First-principles data

formula, case, theory, shortest Re-Nb distance [Å], energy cost of deforming the sheet [eV]
one Re atom on free-standing monolayer 1H-MoS2 with Nb in place of one Mo, at the transition state for passing through, r2SCAN+rVV10, 2.71, 6.41